| Formula | Symmetry | System | Theory | Remark | Result |
|---|---|---|---|---|---|
| silicon (Si) | - | vacancy–C defect pair (V_Si–C_Si), charge +1, spin 1/2, about C3v symmetry, nucleus: Si with 3 Si at 2.34 to 2.37 Å, 4.34 Å from the atom with the most spin, mean of 3 alike | PBEsol on HSE06 geometries | sensitive to the k-mesh; rough, as it's sensitive to the k-mesh; the isotropic part lacks core polarization | isotropic part of the ²⁹Si hyperfine tensor -6.11 MHz; b(²⁹Si) (A∥ = a + 2b) -1.58 MHz |
| InF(NH₂)⁻ formation through loss of neutral NH₂ in DEA to gaseous InF(NH₂)₂ | - | - | ωB97M-V//ωB97X-D3(BJ) | not checked against measurements | 0 K thermochemical limit for the reaction 0.60 eV |
| indium antimonide (InSb) | F4̄3m, cubic | helium interstitial at an intrinsic-type stacking fault with (111) fault plane, charge 0 | r2SCAN (VASP) | - | QTAIM charge of He at the energetically most favorable site in the fault 0.0 e; minimum He–In separation for the most stable site within the fault 3.007 Å; Bader charge of He far from the fault -0.1 e; shortest He–In bond length far from the fault 2.877 Å; ΔV_rel at a site remote from the fault plane 3.0 Å^3 |
| reaction Ru(CH2C(CH)CH2)(CO)3* → Ru(CO)3* + CH2C(CH)CH2* on Ru/Si-terminated CsCl-type RuSi(110) | - | - | harmonic transition-state theory on r2SCAN+rVV10//rev-vdW-DF2 | the same calculation in rev-vdW-DF2 missed its lab check on barriers | lg(k_fwd/s⁻¹) at 200 °C 4.5; lg(k_fwd/s⁻¹) at 300 °C 6.0; lg(k_fwd/s⁻¹) at 400 °C 7.1; log10 of the reverse rate coefficient in s⁻¹ per surface site at 300 °C, for unit coverages of the reacting species 5.0 |
| gallium nitride (GaN) | - | Ga-site K, net spin 1 μB at charge -1 and 0 μB at charge -2 | r2SCAN meta-GGA | this method missed its lab check | (1-/2-) defect level above the top of the valence band 1.13 eV; (1-/2-) defect level below the bottom of the conduction band 1.23 eV |
| (Ga, Mo) co-doped anatase TiO₂ (2 Ga_Ti + 1 Mo_Ti in 8 f.u.) | - | lowest arrangement found, stress-free, space group Cm, the ideal anatase cell's axes a ≤ b, single domain at 0 K and fixed strain | DFT-LDA | the same calculation in r2SCAN+rVV10 missed its lab check | b-axis large-signal dielectric constant κ for a ±1 MV/cm field swing 36.8; change in b-axis polarization from 0 to 1 MV/cm, for the stiffer sign of the field 3.15 μC/cm²; stored energy density ∫E dP from 0 to 1 MV/cm along b, on the stiffer side of the P–E curve 1.57 J/cm³; ΔP_b from 0 to 1 MV/cm (E ∥ b, softer sense) 3.19 μC/cm²; energy stored per unit volume in a 1 MV/cm field along the softer of the ±b directions 1.59 J/cm³ |
| atomic Cl adsorbed on α-cristobalite SiO2(101) with 4.9 single silanols per nm² | - | coverage 0.61 per nm² | r2SCAN+rVV10 | - | energy cost of deforming the surface to its adsorbed geometry 0.21 eV; interaction term of the adsorption energy, with adsorbate and surface in their deformed geometries -0.69 eV; nonlocal dispersion contribution to the adsorption energy -0.08 eV; change in zero-point vibrational energy on adsorption 0.02 eV; highest harmonic wavenumber of the adsorbate 149 cm^-1 |
| otherwise clean Si(001)-2×1 | - | reaction Cl* + H* → HCl(g) (recombinative desorption) at neighbouring atoms of two dimers in one row (Si-Cl and C-H), 2.36 nm² cell | r2SCAN+rVV10 | other bonds change too; the surface rearranged as it relaxed | zero-point correction to the activation barrier -0.18 eV |
| TS2 (GaCl₂(H₂O)-AsH₂ + H₃PO₄, Ga–As cleavage, GaAs cluster model, aq.) | - | 3 further explicit waters, etchant at 1 mol/L, a path on which the metal first binds the new group; at this point: 2 H transfers | ωB97M-V/SMD//B3LYP-D4 | - | Ga–As(leaving group) Wiberg bond index 0.85; IAO charge on the central Ga atom 0.80 e; IAO charge on the leaving As 0.19 e |
| Sb(OH) → Sb + OH (gas phase) | - | - | PBE0-D3(BJ)//ωB97X-D3(BJ) | not checked against measurements | bond dissociation energy D_0 3.00 eV |
| NiI2 adsorbed on Ni-terminated δ-Ni2Si(100) (axes b < a < c) | - | - | RPBE//rev-vdW-DF2 | the same calculation in rev-vdW-DF2 missed its lab check; some starts fell apart, so it may be short-lived | adsorption energy E_ads (negative = bound) -3.35 eV; formation energy referenced to solid Ni and gas-phase HI and H₂ -2.95 eV |
| iPr-amd adsorbed on Co/Si-terminated CoSi(100) | - | iPr-amd: N,N'-diisopropylacetamidinate | r2SCAN+rVV10//rev-vdW-DF2 | the same calculation in rev-vdW-DF2 missed its lab check; the slab's lower magnetic state isn't used | E_form (ref. CH₄(g), NH₃(g), H₂(g)) 5.39 eV |
| M-phase (P21/c) Hf₀.₅Zr₀.₅O₂ (1̄11) film with 3 layers of metal ions and vacuum on both sides | - | Hf and Zr in alternate planes, with 4 × (O replaced by 2 F) on each face per 44 Å² cell | r2SCAN+rVV10 | not checked against measurements | interlayer spacing between cation layers 1 and 2 (numbered from the surface, averaged over both faces) 3.319 Å |
| reduced-density amorphous InGaZnO₄ (ρ = 5.53 g cm⁻³) | - | In atom (with a share of the trapped electrons; neighbours O at 2.07, 2.28, 2.29 and 2.37 Å; nearest metal Zn at 2.73 Å; 2.83 Å from the defect) at interstitial H (charge -1; as a hydroxyl; nearest metals Zn at 2.4 Å, Ga at 2.4 Å, Ga at 2.5 Å, Ga at 2.6 Å and In at 2.7 Å) | LAK ΔSCF on r2SCAN geometries | not checked against measurements; a learned potential made the glass; metals trap two of the electrons, and in HSE06 such forms are almost never as stable as charge +1; includes a lasting rearrangement of the glass; without the cell's charged background, about 0.2 eV higher per unit of positive charge | E_B(In 3d) − ⟨E_B(In 3d, defect-free film)⟩ -0.44 eV |
| amorphous indium gallium oxide (In:Ga = 2:1 in atomic ratio) with interstitial hydrogen | - | 180-atom sample no. 5 | r2SCAN + transition-state theory | a learned potential made the glass; not checked against measurements | ratio of proton to deuteron diffusion coefficients at 100 °C 2.1; ratio of proton to deuteron diffusion coefficients at 200 °C 1.7; ratio of proton to deuteron diffusion coefficients at 300 °C 1.6; ratio of proton to deuteron diffusion coefficients at 400 °C 1.5 |
| step c-[CH(CH₂CH₃)CH₂CH₂CH₂CH₂](ad) → c-[C(CH₂CH₃)CH₂CH₂CH₂CH₂](ad) + H(ad) on the Si-terminated (011) facet of IrSi (b < a < c) | - | - | harmonic transition-state theory on RPBE//rev-vdW-DF2 | - | log10 of the reverse rate coefficient in s⁻¹ per surface site at 300 °C, for unit coverages of the reacting species 0.1; base-10 logarithm of the reactive sticking coefficient at 300 °C -20.8 |